Simulation summary

Q: What does HSE06 give for Pb$_{4}$SiGe$_{3}$ (R3m)?
A: The enthalpy of formation is 0.35 eV per atom.

Q: What does r²SCAN+SOC give for VTaC (P31m)?
A: The enthalpy of formation is -0.59 eV per atom.

Task: estimate the PBEsol result for Al$_{10}$ReMn (Imm2).
Answer: enthalpy of formation -0.16 eV per atom

Q: What does BEEF-vdW give for Y2HfAs3 (P-3m1)?
A: The enthalpy of formation is -1.32 eV per atom.

Q: What does optB88-vdW give for NbTa$_{3}$AsSb$_{3}$ (Cm) (remark: doubtful: it includes the strain energy of another functional's geometry)?
A: The enthalpy of formation is -0.02 eV per atom.

Task: estimate the r²SCAN+rVV10 result for PdRu$_{2}$Hf$_{3}$ (P4/mmm) (remark: doubtful: it includes the strain energy of another functional's geometry).
Answer: enthalpy of formation -0.79 eV per atom

Task: estimate the PBEsol+D3 result for Ba2ZnTe2F2 (P-4m2).
Answer: enthalpy of formation -2.37 eV per atom

Task: estimate the HSE06 result for Ga$_{2}$RuLi (Fm$\bar{3}$m) (remark: doubtful: it includes the strain energy of another functional's geometry).
Answer: enthalpy of formation -0.40 eV per atom

Task: estimate the OFR2 result for Al$_{5}$Cu$_{4}$Rh (P4/m).
Answer: enthalpy of formation -0.39 eV per atom

Q: What does OFR2 give for Ni$_{2}$NbTa$_{3}$ (Fmm2)?
A: The enthalpy of formation is -0.23 eV per atom.

Task: estimate the LDA result for ScTiFe2Re2 (Imm2) (remark: doubtful: it includes the strain energy of another functional's geometry).
Answer: enthalpy of formation -0.20 eV per atom

Q: What does PBEsol give for Al$_{2}$ZrSi (I4/mmm)?
A: The enthalpy of formation is -0.52 eV per atom.

Task: estimate the PBEsol result for Sn3Ge2Pb7 (Cm).
Answer: enthalpy of formation 0.25 eV per atom

Task: estimate the LDA result for HfCa$_{2}$S$_{4}$ (I4/mmm).
Answer: enthalpy of formation -1.89 eV per atom

Task: estimate the HSE06 result for CdMgO$_{2}$ (R3m) (remark: doubtful: it includes the strain energy of another functional's geometry).
Answer: enthalpy of formation -1.83 eV per atom

Task: estimate the rVV10 result for ZrTiHfS₆ (Cm).
Answer: enthalpy of formation -1.60 eV per atom

Q: What does PBEsol give for Tl2ZrBr5I (I4mm)?
A: The enthalpy of formation is -1.24 eV per atom.

Task: estimate the PBEsol result for SnTiAl$_{4}$O$_{10}$ (Amm2).
Answer: enthalpy of formation -2.79 eV per atom

Task: estimate the r2SCAN result for HfV3N2 (Amm2).
Answer: enthalpy of formation -1.02 eV per atom

Q: What does PBEsol give for Zn$_{2}$Ca$_{3}$Eu (P4mm)?
A: The enthalpy of formation is -0.16 eV per atom.

Q: What does LDA+SOC give for AlIn$_{4}$P$_{4}$As (I$\bar{4}$m2) (remark: doubtful: it includes the strain energy of another functional's geometry)?
A: The enthalpy of formation is -0.27 eV per atom.

Task: estimate the LDA result for In$_{2}$Cu$_{3}$Ge (P6/mmm).
Answer: enthalpy of formation 0.04 eV per atom

Q: What does PBEsol give for Pd9Mg2Cd (P-3m1)?
A: The enthalpy of formation is -0.38 eV per atom.

Q: What does BEEF-vdW give for NiPb$_{2}$F$_{6}$ (P$\bar{3}$)?
A: The enthalpy of formation is -2.27 eV per atom.

Task: estimate the r2SCAN result for CaSr$_{3}$S$_{2}$O$_{2}$ (Cmmm).
Answer: enthalpy of formation -2.46 eV per atom

Task: estimate the PET-OMAD-S (machine-learned potential) result for Ga$_{4}$As$_{3}$Bi (Amm2).
Answer: enthalpy of formation -0.17 eV per atom

Task: estimate the RPA@r²SCAN result for silver metaborate (Cc).
Answer: enthalpy of formation -1.62 eV per atom

Task: estimate the PET-MAD-S 1.6+D3(BJ) (machine-learned potential) result for MgGePAs (I2$_{1}$2$_{1}$2$_{1}$).
Answer: enthalpy of formation -0.37 eV per atom

Task: estimate the HSE06 result for Be2Al2Si2P3N3 (P1) (remark: doubtful: it includes the strain energy of another functional's geometry).
Answer: enthalpy of formation -0.65 eV per atom

Q: What does LDA give for SnPtBa (P$\bar{6}$m2)?
A: The enthalpy of formation is -0.77 eV per atom.

Task: estimate the PBEsol result for RuW$_{2}$Ta$_{2}$ (C2/m).
Answer: enthalpy of formation -0.06 eV per atom

Task: estimate the PET-OMAD-S (machine-learned potential) result for AlHg$_{2}$CuSe$_{4}$ (I$\bar{4}$2m).
Answer: enthalpy of formation -0.39 eV per atom